Computed values

crystal, space group, functional, remark, "energy of mixing ΔE_mix (reference states: BN and BAs, both in space group F4̄3m) [meV/atom]"
B₄As₃N, P4̄3m, PBE, doubtful: it includes the strain energy of another functional's geometry, 447.2